Calculated properties

compound & system & theory & remark & E(0/-1) − E$_V$, with E$_V$ of Si$_{0.5}$Ge$_{0.5}$ [eV] & trap level (0/-1) below E$_C$ of Si$_{0.5}$Ge$_{0.5}$ [eV] & trap energy E$_T$ − E$_V$ for the 0/-1 transition, with respect to the a-SiO$_2$ valence band [eV] & conduction band minimum of amorphous SiO$_2$ minus the (0/-1) charge transition level [eV] \\
\hline
single germanium vacancy near the boundary between SiO$_2$ and (001) Si$_{0.5}$Ge$_{0.5}$ pseudomorphically strained to silicon & 4.9 Å deep in Si$_{0.5}$Ge$_{0.5}$ from interface 1, site coordinated by 2 Ge and 2 Si & HSE06 & one site in one model; this method missed its lab check & 0.07 & 0.67 & 4.05 & 3.43 \\